Relaxed structures from a DFT study of the reaction Si-H* + BEt3 → Si-BEt2* + C2H6 (ligand exchange on a hydrogen-ended surface) on Si(100)-(2×1), with one H on each dimer atom

They can include metastable forms, forms that only their symmetry keeps from distorting, and reference structures, such as a clean host or a free molecule. Many lattices were held, and may come from another functional. Learned potentials proposed many of the starting structures, and made any amorphous part.

A slab (1 B, 6 C, 39 H and 56 Si atoms), relaxed in r2SCAN+rVV10 with the first 32 atoms held:
102
Lattice="10.8715 0 0 0 10.8715 0 0 0 27.5" pbc="T T F"
H 0.806 0.806 6.005
H 6.239 0.804 6
H 1.912 1.912 6.005
H 7.35 1.914 6
H 3.524 3.524 6.005
H 8.957 3.522 6
H 4.63 4.63 6.005
H 10.068 4.632 6
H 0.804 6.239 6
H 6.242 6.242 6.005
H 7.348 7.348 6.005
H 1.914 7.35 6
H 3.522 8.957 6
H 8.959 8.959 6.005
H 4.632 10.068 6
H 10.066 10.066 6.005
Si 0 0 6.928
Si 5.436 0 6.928
Si 2.718 2.718 6.928
Si 8.154 2.718 6.928
Si 0 5.436 6.928
Si 5.436 5.436 6.928
Si 2.718 8.154 6.928
Si 8.154 8.154 6.928
Si 4.077 1.359 8.287
Si 9.513 1.359 8.287
Si 1.359 4.077 8.287
Si 6.795 4.077 8.287
Si 4.077 6.795 8.287
Si 9.513 6.795 8.287
Si 1.359 9.513 8.287
Si 6.795 9.513 8.287
Si 8.13 0.024 9.643
Si 5.46 2.694 9.643
Si 10.847 2.741 9.641
Si 8.177 5.41 9.639
Si 2.695 5.459 9.642
Si 0.023 8.131 9.643
Si 5.413 8.178 9.641
Si 2.741 10.849 9.64
Si 1.358 1.36 10.911
Si 4.078 4.076 10.915
Si 6.795 6.791 10.909
Si 9.512 9.514 10.916
Si 6.795 1.359 11.085
Si 9.507 4.073 11.08
Si 1.36 6.795 11.081
Si 4.08 9.517 11.078
Si 0 0.004 12.229
Si 2.718 2.715 12.226
Si 5.438 5.436 12.228
Si 8.152 8.148 12.223
Si 5.435 0.003 12.487
Si 8.149 2.718 12.492
Si 10.867 5.432 12.472
Si 2.723 8.16 12.475
Si 9.592 1.285 13.73
Si 3.998 1.439 13.728
Si 1.429 3.999 13.708
Si 6.713 4.155 13.731
Si 4.156 6.726 13.712
Si 9.435 6.863 13.712
Si 6.869 9.427 13.716
Si 1.289 9.593 13.713
Si 2.211 0.506 14.944
Si 0.515 2.213 14.941
Si 4.901 3.249 14.935
Si 3.206 4.948 14.92
Si 7.65 5.941 14.943
Si 5.945 7.641 14.943
Si 10.382 8.644 14.924
Si 8.68 10.338 14.91
H 2.581 0.129 16.339
H 0.158 2.603 16.336
H 5.23 2.913 16.346
H 2.827 5.325 16.314
H 8.038 5.568 16.335
H 5.566 8.014 16.336
H 10.755 8.274 16.32
H 8.313 10.674 16.314
H 5.775 10.803 16.536
H 7.253 2.168 16.693
H 8.819 2.675 17.316
C 5.565 0.047 17.608
C 7.867 2.211 17.603
H 5.159 1.053 17.742
H 4.771 10.209 17.858
H 10.241 0.628 17.999
B 8.066 0.765 18.205
H 6.982 4.121 18.213
H 7.127 9.638 18.388
C 6.825 10.692 18.441
H 9.545 9.09 18.508
C 7.158 3.122 18.623
C 9.488 0.378 18.763
H 6.187 2.716 18.924
C 9.717 9.836 19.291
H 7.756 3.243 19.532
H 6.585 10.835 19.512
H 9.695 1.115 19.56
H 10.737 9.693 19.658
H 9.035 9.599 20.113

A slab (1 B, 6 C, 39 H and 56 Si atoms), relaxed in r2SCAN+rVV10 with the first 32 atoms held:
102
Lattice="10.8715 0 0 0 10.8715 0 0 0 27.5" pbc="T T F"
H 0.806 0.806 6.005
H 6.239 0.804 6
H 1.912 1.912 6.005
H 7.35 1.914 6
H 3.524 3.524 6.005
H 8.957 3.522 6
H 4.63 4.63 6.005
H 10.068 4.632 6
H 0.804 6.239 6
H 6.242 6.242 6.005
H 7.348 7.348 6.005
H 1.914 7.35 6
H 3.522 8.957 6
H 8.959 8.959 6.005
H 4.632 10.068 6
H 10.066 10.066 6.005
Si 0 0 6.928
Si 5.436 0 6.928
Si 2.718 2.718 6.928
Si 8.154 2.718 6.928
Si 0 5.436 6.928
Si 5.436 5.436 6.928
Si 2.718 8.154 6.928
Si 8.154 8.154 6.928
Si 4.077 1.359 8.287
Si 9.513 1.359 8.287
Si 1.359 4.077 8.287
Si 6.795 4.077 8.287
Si 4.077 6.795 8.287
Si 9.513 6.795 8.287
Si 1.359 9.513 8.287
Si 6.795 9.513 8.287
Si 8.129 0.024 9.643
Si 5.459 2.694 9.642
Si 10.847 2.741 9.641
Si 8.176 5.411 9.643
Si 2.695 5.459 9.641
Si 0.021 8.132 9.64
Si 5.415 8.177 9.642
Si 2.744 10.849 9.639
Si 1.362 1.36 10.909
Si 4.078 4.077 10.913
Si 6.798 6.797 10.916
Si 9.511 9.512 10.915
Si 6.792 1.359 11.085
Si 9.504 4.067 11.083
Si 1.358 6.797 11.077
Si 4.085 9.52 11.079
Si 0.006 -0.001 12.22
Si 2.717 2.72 12.226
Si 5.438 5.436 12.227
Si 8.15 8.16 12.234
Si 5.439 0.003 12.494
Si 8.149 2.706 12.497
Si 10.863 5.434 12.467
Si 2.724 8.162 12.467
Si 9.586 1.25 13.722
Si 3.996 1.444 13.729
Si 1.42 4.002 13.704
Si 6.711 4.153 13.731
Si 4.153 6.729 13.706
Si 9.438 6.867 13.71
Si 6.885 9.448 13.739
Si 1.292 9.592 13.706
Si 2.197 0.517 14.934
Si 0.494 2.215 14.925
Si 4.888 3.261 14.936
Si 3.193 4.957 14.915
Si 7.648 5.947 14.935
Si 5.944 7.647 14.929
Si 10.387 8.647 14.916
Si 8.676 10.333 14.999
H 2.552 0.15 16.336
H 0.128 2.604 16.321
H 2.819 5.338 16.311
H 8.023 5.577 16.334
H 5.569 8.001 16.329
H 10.804 8.245 16.294
H 5.207 2.936 16.355
H 7.145 1.834 16.478
H 6.236 0.418 16.833
B 8.439 0.234 16.855
C 7.112 0.983 17.187
H 10.605 10.817 17.351
H 3.919 9.307 17.488
C 9.64 0.105 17.848
H 9.169 8.845 18.134
H 4.295 10.757 18.42
H 9.746 0.988 18.491
H 6.231 9.128 18.503
C 4.129 9.678 18.496
C 6.88 1.519 18.597
H 5.982 2.143 18.648
C 9.336 9.746 18.735
H 7.722 2.129 18.935
C 5.33 8.969 19.104
H 3.227 9.526 19.094
H 5.168 7.889 19.165
H 6.753 0.705 19.316
H 8.445 9.904 19.348
H 10.174 9.542 19.406
H 5.539 9.33 20.116

A slab (1 B, 6 C, 39 H and 56 Si atoms), relaxed in r2SCAN+rVV10 with the first 32 atoms held:
102
Lattice="10.8715 0 0 0 10.8715 0 0 0 27.5" pbc="T T F"
H 0.806 0.806 6.005
H 6.239 0.804 6
H 1.912 1.912 6.005
H 7.35 1.914 6
H 3.524 3.524 6.005
H 8.957 3.522 6
H 4.63 4.63 6.005
H 10.068 4.632 6
H 0.804 6.239 6
H 6.242 6.242 6.005
H 7.348 7.348 6.005
H 1.914 7.35 6
H 3.522 8.957 6
H 8.959 8.959 6.005
H 4.632 10.068 6
H 10.066 10.066 6.005
Si 0 0 6.928
Si 5.436 0 6.928
Si 2.718 2.718 6.928
Si 8.154 2.718 6.928
Si 0 5.436 6.928
Si 5.436 5.436 6.928
Si 2.718 8.154 6.928
Si 8.154 8.154 6.928
Si 4.077 1.359 8.287
Si 9.513 1.359 8.287
Si 1.359 4.077 8.287
Si 6.795 4.077 8.287
Si 4.077 6.795 8.287
Si 9.513 6.795 8.287
Si 1.359 9.513 8.287
Si 6.795 9.513 8.287
Si 8.13 0.023 9.643
Si 5.46 2.694 9.641
Si 10.848 2.74 9.642
Si 8.178 5.41 9.64
Si 2.695 5.459 9.642
Si 0.023 8.132 9.642
Si 5.412 8.178 9.641
Si 2.741 10.848 9.641
Si 1.359 1.358 10.914
Si 4.078 4.076 10.912
Si 6.794 6.792 10.909
Si 9.512 9.514 10.917
Si 6.794 1.358 11.084
Si 9.51 4.073 11.08
Si 1.359 6.797 11.08
Si 4.077 9.515 11.081
Si 0 0.003 12.234
Si 2.723 2.714 12.225
Si 5.437 5.435 12.226
Si 8.153 8.147 12.223
Si 5.434 0.002 12.486
Si 8.151 2.717 12.487
Si 10.869 5.434 12.473
Si 2.719 8.158 12.48
Si 9.591 1.287 13.731
Si 3.999 1.437 13.73
Si 1.435 4.001 13.704
Si 6.714 4.154 13.723
Si 4.155 6.721 13.713
Si 9.435 6.863 13.715
Si 6.867 9.426 13.715
Si 1.286 9.593 13.724
Si 2.207 0.513 14.948
Si 0.512 2.222 14.938
Si 4.916 3.24 14.938
Si 3.215 4.938 14.925
Si 7.647 5.939 14.941
Si 5.943 7.639 14.941
Si 10.374 8.645 14.932
Si 8.673 10.34 14.911
H 2.575 0.14 16.344
H 0.151 2.63 16.326
H 5.275 2.896 16.343
H 2.834 5.315 16.319
H 8.027 5.56 16.335
H 5.558 8.012 16.333
H 10.736 8.276 16.332
H 8.294 10.676 16.315
H 5.644 0 16.528
H 7.254 2.023 17.079
H 10.769 0.117 17.34
H 8.947 2.182 17.529
C 5.429 10.855 17.605
H 4.553 10.216 17.749
H 5.143 1.002 17.885
C 7.972 1.832 17.887
H 6.821 9.302 18.191
B 7.988 0.306 18.291
C 10.647 0.176 18.429
C 6.637 10.365 18.4
H 10.757 1.229 18.702
H 9.257 9.404 18.673
H 7.522 3.739 18.869
H 0.611 10.5 18.875
C 9.292 10.487 18.855
C 7.558 2.673 19.112
H 6.568 2.385 19.48
H 6.389 10.379 19.477
H 8.263 2.548 19.94
H 9.196 10.573 19.952

A slab (1 B, 6 C, 39 H and 56 Si atoms), relaxed in r2SCAN+rVV10 with the first 32 atoms held:
102
Lattice="10.8715 0 0 0 10.8715 0 0 0 27.5" pbc="T T F"
H 0.806 0.806 6.005
H 6.239 0.804 6
H 1.912 1.912 6.005
H 7.35 1.914 6
H 3.524 3.524 6.005
H 8.957 3.522 6
H 4.63 4.63 6.005
H 10.068 4.632 6
H 0.804 6.239 6
H 6.242 6.242 6.005
H 7.348 7.348 6.005
H 1.914 7.35 6
H 3.522 8.957 6
H 8.959 8.959 6.005
H 4.632 10.068 6
H 10.066 10.066 6.005
Si 0 0 6.928
Si 5.436 0 6.928
Si 2.718 2.718 6.928
Si 8.154 2.718 6.928
Si 0 5.436 6.928
Si 5.436 5.436 6.928
Si 2.718 8.154 6.928
Si 8.154 8.154 6.928
Si 4.077 1.359 8.287
Si 9.513 1.359 8.287
Si 1.359 4.077 8.287
Si 6.795 4.077 8.287
Si 4.077 6.795 8.287
Si 9.513 6.795 8.287
Si 1.359 9.513 8.287
Si 6.795 9.513 8.287
Si 8.13 0.024 9.643
Si 5.46 2.695 9.643
Si 10.846 2.742 9.641
Si 8.177 5.411 9.639
Si 2.696 5.459 9.643
Si 0.023 8.131 9.642
Si 5.412 8.178 9.641
Si 2.741 10.849 9.64
Si 1.358 1.359 10.911
Si 4.078 4.077 10.916
Si 6.794 6.791 10.91
Si 9.513 9.515 10.915
Si 6.796 1.36 11.084
Si 9.507 4.074 11.081
Si 1.359 6.795 11.081
Si 4.077 9.516 11.079
Si 0.002 0.004 12.23
Si 2.717 2.716 12.225
Si 5.439 5.434 12.231
Si 8.152 8.149 12.22
Si 5.433 0.004 12.483
Si 8.15 2.719 12.491
Si 10.867 5.433 12.474
Si 2.72 8.159 12.477
Si 9.593 1.287 13.727
Si 3.997 1.439 13.725
Si 1.429 3.999 13.71
Si 6.714 4.154 13.735
Si 4.156 6.725 13.713
Si 9.434 6.867 13.711
Si 6.867 9.429 13.711
Si 1.287 9.592 13.718
Si 2.213 0.506 14.945
Si 0.515 2.212 14.944
Si 4.9 3.246 14.935
Si 3.207 4.946 14.921
Si 7.65 5.944 14.941
Si 5.945 7.645 14.942
Si 10.371 8.652 14.927
Si 8.67 10.348 14.907
H 2.59 0.131 16.34
H 0.162 2.599 16.341
H 5.222 2.9 16.346
H 2.832 5.321 16.317
H 8.043 5.577 16.333
H 5.565 8.023 16.335
H 10.735 8.284 16.327
H 8.295 10.693 16.305
H 7.26 2.234 16.701
H 5.867 10.863 16.716
H 8.828 2.851 17.215
C 7.912 2.368 17.575
C 5.693 0.125 17.791
H 10.22 0.389 17.881
H 5.237 1.11 17.917
H 6.953 4.27 18.097
H 4.953 10.25 18.092
B 8.185 0.979 18.268
C 7.205 3.314 18.566
H 7.354 9.828 18.562
C 6.995 10.867 18.579
C 9.632 0.626 18.785
H 10.391 2.672 18.938
H 6.275 2.881 18.947
H 7.841 3.531 19.43
H 9.644 10.58 19.387
C 10.347 1.757 19.536
H 6.795 0.176 19.653
H 0.501 1.485 19.798
H 9.827 2.002 20.467

A slab (1 B, 6 C, 39 H and 56 Si atoms), relaxed in r2SCAN+rVV10 with the first 32 atoms held:
102
Lattice="10.8715 0 0 0 10.8715 0 0 0 27.5" pbc="T T F"
H 0.806 0.806 6.005
H 6.239 0.804 6
H 1.912 1.912 6.005
H 7.35 1.914 6
H 3.524 3.524 6.005
H 8.957 3.522 6
H 4.63 4.63 6.005
H 10.068 4.632 6
H 0.804 6.239 6
H 6.242 6.242 6.005
H 7.348 7.348 6.005
H 1.914 7.35 6
H 3.522 8.957 6
H 8.959 8.959 6.005
H 4.632 10.068 6
H 10.066 10.066 6.005
Si 0 0 6.928
Si 5.436 0 6.928
Si 2.718 2.718 6.928
Si 8.154 2.718 6.928
Si 0 5.436 6.928
Si 5.436 5.436 6.928
Si 2.718 8.154 6.928
Si 8.154 8.154 6.928
Si 4.077 1.359 8.287
Si 9.513 1.359 8.287
Si 1.359 4.077 8.287
Si 6.795 4.077 8.287
Si 4.077 6.795 8.287
Si 9.513 6.795 8.287
Si 1.359 9.513 8.287
Si 6.795 9.513 8.287
Si 8.13 0.024 9.642
Si 5.46 2.695 9.641
Si 10.847 2.741 9.642
Si 8.178 5.411 9.639
Si 2.695 5.46 9.643
Si 0.023 8.131 9.642
Si 5.412 8.177 9.642
Si 2.741 10.848 9.64
Si 1.36 1.358 10.911
Si 4.079 4.077 10.914
Si 6.793 6.789 10.91
Si 9.513 9.514 10.914
Si 6.794 1.361 11.082
Si 9.51 4.077 11.081
Si 1.358 6.797 11.082
Si 4.073 9.512 11.08
Si 0.003 0.001 12.228
Si 2.72 2.716 12.223
Si 5.438 5.433 12.231
Si 8.153 8.147 12.219
Si 5.43 0.002 12.478
Si 8.151 2.722 12.485
Si 10.869 5.438 12.479
Si 2.716 8.155 12.485
Si 9.594 1.29 13.717
Si 3.996 1.435 13.721
Si 1.438 4.002 13.708
Si 6.716 4.154 13.732
Si 4.155 6.718 13.719
Si 9.432 6.872 13.719
Si 6.863 9.428 13.702
Si 1.28 9.592 13.727
Si 2.206 0.512 14.945
Si 0.511 2.221 14.935
Si 4.921 3.224 14.942
Si 3.221 4.929 14.934
Si 7.646 5.946 14.946
Si 5.942 7.648 14.94
Si 10.358 8.66 14.94
Si 8.656 10.359 14.899
H 2.582 0.141 16.341
H 0.146 2.627 16.323
H 5.28 2.844 16.339
H 2.836 5.305 16.326
H 8.03 5.58 16.341
H 5.558 8.032 16.329
H 10.721 8.284 16.338
H 8.23 10.742 16.275
H 8.159 2.361 16.563
H 10.364 0.716 17.602
C 8.056 2.518 17.644
H 7.39 3.375 17.781
H 6.523 1.015 17.947
H 8.206 8.697 17.939
H 9.043 2.803 18.019
C 7.524 1.258 18.327
H 10.512 10.019 18.384
B 8.433 10.843 18.388
C 10.006 0.119 18.453
H 6.693 9.433 18.461
C 7.776 9.429 18.64
H 7.352 1.477 19.4
C 10.45 0.825 19.749
H 0.665 0.935 19.791
H 10.012 1.823 19.834
C 8.055 8.931 20.07
H 7.595 7.955 20.25
H 9.129 8.829 20.254
H 10.143 0.262 20.635
H 7.657 9.623 20.82

A slab (1 B, 6 C, 39 H and 56 Si atoms), relaxed in r2SCAN+rVV10 with the first 32 atoms held:
102
Lattice="10.8715 0 0 0 10.8715 0 0 0 27.5" pbc="T T F"
H 0.806 0.806 6.006
H 6.239 0.804 6
H 1.912 1.912 6.006
H 7.35 1.914 6
H 3.524 3.524 6.006
H 8.957 3.522 6
H 4.63 4.63 6.006
H 10.068 4.632 6
H 0.804 6.239 6
H 6.242 6.242 6.006
H 7.348 7.348 6.006
H 1.914 7.35 6
H 3.522 8.957 6
H 8.959 8.959 6.006
H 4.632 10.068 6
H 10.066 10.066 6.006
Si 0 0 6.928
Si 5.436 0 6.928
Si 2.718 2.718 6.928
Si 8.154 2.718 6.928
Si 0 5.436 6.928
Si 5.436 5.436 6.928
Si 2.718 8.154 6.928
Si 8.154 8.154 6.928
Si 4.077 1.359 8.287
Si 9.513 1.359 8.287
Si 1.359 4.077 8.287
Si 6.795 4.077 8.287
Si 4.077 6.795 8.287
Si 9.513 6.795 8.287
Si 1.359 9.513 8.287
Si 6.795 9.513 8.287
Si 8.13 0.024 9.643
Si 5.459 2.694 9.642
Si 10.848 2.742 9.642
Si 8.177 5.413 9.641
Si 2.695 5.459 9.643
Si 0.023 8.131 9.642
Si 5.413 8.178 9.642
Si 2.742 10.849 9.641
Si 1.361 1.36 10.912
Si 4.077 4.076 10.915
Si 6.795 6.795 10.913
Si 9.511 9.512 10.914
Si 6.793 1.358 11.083
Si 9.511 4.076 11.08
Si 1.36 6.796 11.081
Si 4.079 9.515 11.081
Si 0.001 0.001 12.223
Si 2.719 2.716 12.231
Si 5.437 5.436 12.227
Si 8.152 8.152 12.229
Si 5.435 0.001 12.488
Si 8.151 2.718 12.482
Si 10.87 5.435 12.477
Si 2.721 8.156 12.479
Si 9.591 1.283 13.715
Si 3.999 1.437 13.731
Si 1.433 4.001 13.715
Si 6.716 4.154 13.723
Si 4.156 6.721 13.716
Si 9.436 6.868 13.718
Si 6.87 9.432 13.726
Si 1.286 9.593 13.713
Si 2.204 0.509 14.941
Si 0.505 2.212 14.934
Si 4.918 3.239 14.939
Si 3.217 4.938 14.931
Si 7.649 5.94 14.94
Si 5.945 7.64 14.943
Si 10.376 8.654 14.929
Si 8.675 10.355 14.922
H 2.559 0.132 16.34
H 0.128 2.59 16.327
H 5.282 2.888 16.34
H 2.842 5.315 16.325
H 8.028 5.563 16.334
H 5.564 8.004 16.339
H 10.759 8.282 16.323
H 8.314 10.729 16.317
H 5.667 0.123 16.519
H 7.441 2.134 17.171
H 4.585 10.094 17.58
C 5.384 10.84 17.568
H 4.958 0.911 17.922
H 6.932 9.413 18.078
C 7.599 2.059 18.262
H 9.661 2.767 18.254
H 9.231 8.834 18.301
H 9.973 0.403 18.388
H 8.473 4.06 18.392
C 6.588 10.405 18.4
B 7.801 0.524 18.549
H 6.628 2.379 18.668
C 8.695 3.032 18.692
C 9.195 0.002 19.058
C 9.38 9.371 19.244
H 6.265 10.233 19.445
H 10.381 9.118 19.606
H 8.825 3.029 19.779
H 9.401 0.53 20.005
H 8.659 8.965 19.959

A slab (1 B, 4 C, 33 H and 56 Si atoms), relaxed in r2SCAN+rVV10 with the first 32 atoms held:
94
Lattice="10.8715 0 0 0 10.8715 0 0 0 27.5" pbc="T T F"
H 0.806 0.806 6.005
H 6.239 0.804 6
H 1.912 1.912 6.005
H 7.35 1.914 6
H 3.524 3.524 6.005
H 8.957 3.522 6
H 4.63 4.63 6.005
H 10.068 4.632 6
H 0.804 6.239 6
H 6.242 6.242 6.005
H 7.348 7.348 6.005
H 1.914 7.35 6
H 3.522 8.957 6
H 8.959 8.959 6.005
H 4.632 10.068 6
H 10.066 10.066 6.005
Si 0 0 6.928
Si 5.436 0 6.928
Si 2.718 2.718 6.928
Si 8.154 2.718 6.928
Si 0 5.436 6.928
Si 5.436 5.436 6.928
Si 2.718 8.154 6.928
Si 8.154 8.154 6.928
Si 4.077 1.359 8.287
Si 9.513 1.359 8.287
Si 1.359 4.077 8.287
Si 6.795 4.077 8.287
Si 4.077 6.795 8.287
Si 9.513 6.795 8.287
Si 1.359 9.513 8.287
Si 6.795 9.513 8.287
Si 8.13 0.024 9.643
Si 5.461 2.693 9.642
Si 10.847 2.741 9.64
Si 8.177 5.41 9.641
Si 2.694 5.459 9.641
Si 0.022 8.132 9.641
Si 5.413 8.177 9.64
Si 2.743 10.849 9.642
Si 1.355 1.357 10.911
Si 4.078 4.075 10.91
Si 6.794 6.793 10.91
Si 9.512 9.513 10.915
Si 6.798 1.36 11.085
Si 9.507 4.071 11.081
Si 1.357 6.795 11.078
Si 4.084 9.516 11.081
Si 10.865 0.005 12.231
Si 2.717 2.716 12.219
Si 5.437 5.434 12.224
Si 8.153 8.15 12.224
Si 5.448 -0.001 12.49
Si 8.154 2.715 12.494
Si 10.865 5.432 12.472
Si 2.718 8.159 12.47
Si 9.584 1.271 13.738
Si 3.998 1.436 13.714
Si 1.431 4 13.704
Si 6.711 4.156 13.727
Si 4.153 6.727 13.703
Si 9.432 6.865 13.711
Si 6.897 9.439 13.729
Si 1.282 9.589 13.709
Si 2.21 0.505 14.929
Si 0.513 2.212 14.929
Si 4.899 3.245 14.925
Si 3.209 4.947 14.916
Si 7.64 5.949 14.939
Si 5.936 7.652 14.929
Si 10.368 8.652 14.917
Si 8.679 10.368 15.005
H 8.03 2.452 16.064
H 2.592 0.131 16.325
H 0.165 2.597 16.329
H 5.222 2.89 16.336
H 2.834 5.32 16.313
H 8.022 5.581 16.336
H 5.534 8.017 16.321
H 10.777 8.238 16.294
H 6.231 0.931 16.941
B 7.91 10.524 16.872
C 7.899 2.289 17.14
H 8.17 8.307 17.228
C 7.227 0.945 17.423
H 7.314 3.127 17.528
H 8.892 2.335 17.595
C 7.989 9.243 17.769
H 10.099 9.687 18.202
H 7.069 9.11 18.355
H 7.015 0.843 18.497
C 9.165 9.498 18.74
H 9.329 8.631 19.385
H 8.97 10.362 19.381

A slab (1 B, 4 C, 33 H and 56 Si atoms), relaxed in r2SCAN+rVV10 with the first 32 atoms held:
94
Lattice="10.8715 0 0 0 10.8715 0 0 0 27.5" pbc="T T F"
H 0.806 0.806 6.005
H 6.239 0.804 6
H 1.912 1.912 6.005
H 7.35 1.914 6
H 3.524 3.524 6.005
H 8.957 3.522 6
H 4.63 4.63 6.005
H 10.068 4.632 6
H 0.804 6.239 6
H 6.242 6.242 6.005
H 7.348 7.348 6.005
H 1.914 7.35 6
H 3.522 8.957 6
H 8.959 8.959 6.005
H 4.632 10.068 6
H 10.066 10.066 6.005
Si 0 0 6.928
Si 5.436 0 6.928
Si 2.718 2.718 6.928
Si 8.154 2.718 6.928
Si 0 5.436 6.928
Si 5.436 5.436 6.928
Si 2.718 8.154 6.928
Si 8.154 8.154 6.928
Si 4.077 1.359 8.287
Si 9.513 1.359 8.287
Si 1.359 4.077 8.287
Si 6.795 4.077 8.287
Si 4.077 6.795 8.287
Si 9.513 6.795 8.287
Si 1.359 9.513 8.287
Si 6.795 9.513 8.287
Si 8.131 0.022 9.642
Si 5.461 2.691 9.64
Si 10.847 2.743 9.641
Si 8.177 5.413 9.642
Si 2.693 5.46 9.64
Si 0.02 8.132 9.641
Si 5.414 8.177 9.642
Si 2.744 10.848 9.642
Si 1.357 1.357 10.908
Si 4.077 4.075 10.906
Si 6.797 6.797 10.916
Si 9.51 9.511 10.917
Si 6.797 1.357 11.083
Si 9.508 4.074 11.082
Si 1.355 6.796 11.078
Si 4.083 9.515 11.083
Si 10.868 0.005 12.225
Si 2.718 2.716 12.216
Si 5.435 5.433 12.219
Si 8.154 8.155 12.239
Si 8.156 2.709 12.487
Si 10.864 5.437 12.477
Si 2.714 8.158 12.472
Si 5.447 10.867 12.492
Si 9.581 1.261 13.728
Si 3.997 1.433 13.711
Si 1.432 4.001 13.701
Si 6.71 4.147 13.714
Si 4.15 6.72 13.701
Si 9.433 6.869 13.728
Si 6.893 9.44 13.747
Si 1.276 9.589 13.709
Si 2.207 0.505 14.926
Si 0.51 2.211 14.918
Si 4.903 3.237 14.923
Si 3.211 4.94 14.917
Si 7.636 5.931 14.934
Si 5.933 7.639 14.93
Si 10.368 8.662 14.939
Si 8.668 10.378 15.025
H 7.55 2.155 16.166
H 2.583 0.133 16.323
H 0.169 2.603 16.319
H 5.241 2.88 16.33
H 2.838 5.315 16.314
H 8.006 5.54 16.328
H 5.527 7.993 16.323
H 10.81 8.259 16.306
B 8.012 0.108 16.859
H 8.076 8.086 16.995
C 7.906 1.654 17.079
H 8.962 1.979 17.128
H 6.458 9.926 17.731
C 8.111 8.555 17.983
C 7.545 9.97 17.951
H 6.12 1.81 18.321
C 7.154 2.167 18.306
H 7.123 3.26 18.326
H 9.158 8.559 18.295
H 7.559 7.907 18.669
H 7.585 10.425 18.949
H 7.627 1.834 19.233

A slab (1 B, 4 C, 33 H and 56 Si atoms), relaxed in r2SCAN+rVV10 with the first 32 atoms held:
94
Lattice="10.8715 0 0 0 10.8715 0 0 0 27.5" pbc="T T F"
H 0.806 0.806 6.005
H 6.239 0.804 6
H 1.912 1.912 6.005
H 7.35 1.914 6
H 3.524 3.524 6.005
H 8.957 3.522 6
H 4.63 4.63 6.005
H 10.068 4.632 6
H 0.804 6.239 6
H 6.242 6.242 6.005
H 7.348 7.348 6.005
H 1.914 7.35 6
H 3.522 8.957 6
H 8.959 8.959 6.005
H 4.632 10.068 6
H 10.066 10.066 6.005
Si 0 0 6.928
Si 5.436 0 6.928
Si 2.718 2.718 6.928
Si 8.154 2.718 6.928
Si 0 5.436 6.928
Si 5.436 5.436 6.928
Si 2.718 8.154 6.928
Si 8.154 8.154 6.928
Si 4.077 1.359 8.287
Si 9.513 1.359 8.287
Si 1.359 4.077 8.287
Si 6.795 4.077 8.287
Si 4.077 6.795 8.287
Si 9.513 6.795 8.287
Si 1.359 9.513 8.287
Si 6.795 9.513 8.287
Si 8.13 0.024 9.643
Si 5.459 2.695 9.643
Si 10.847 2.741 9.642
Si 8.177 5.408 9.64
Si 2.695 5.459 9.642
Si 0.023 8.131 9.64
Si 5.414 8.178 9.64
Si 2.741 10.85 9.641
Si 1.357 1.359 10.914
Si 4.076 4.077 10.916
Si 6.795 6.792 10.907
Si 9.513 9.513 10.913
Si 6.795 1.362 11.085
Si 9.506 4.067 11.083
Si 1.358 6.794 11.079
Si 4.083 9.52 11.077
Si 10.868 0.002 12.229
Si 2.716 2.717 12.23
Si 5.437 5.439 12.226
Si 8.154 8.149 12.218
Si 5.441 0.004 12.488
Si 8.151 2.71 12.499
Si 10.864 5.431 12.472
Si 2.723 8.162 12.466
Si 9.581 1.259 13.739
Si 4.001 1.443 13.731
Si 1.421 3.999 13.712
Si 6.712 4.159 13.729
Si 4.153 6.734 13.707
Si 9.437 6.867 13.709
Si 6.894 9.44 13.71
Si 1.292 9.591 13.705
Si 2.21 0.505 14.938
Si 0.503 2.206 14.939
Si 4.894 3.265 14.934
Si 3.198 4.959 14.914
Si 7.644 5.954 14.936
Si 5.944 7.661 14.927
Si 10.384 8.651 14.911
Si 8.669 10.334 14.991
H 6.063 0.541 16.212
H 2.584 0.122 16.333
H 0.135 2.586 16.338
H 2.827 5.334 16.312
H 8.019 5.579 16.333
H 5.567 8.043 16.323
H 10.794 8.248 16.291
H 5.218 2.953 16.355
H 7.119 1.735 16.885
B 8.085 10.777 16.886
C 6.754 0.7 17.052
H 8.471 8.196 17.511
H 10.005 10.195 17.88
C 8.933 10.268 18.094
C 5.998 0.643 18.379
H 5.185 1.375 18.404
C 8.392 8.847 18.388
H 5.552 10.529 18.533
H 7.34 8.871 18.685
H 8.812 0.013 18.993
H 6.653 0.846 19.23
H 8.959 8.377 19.194
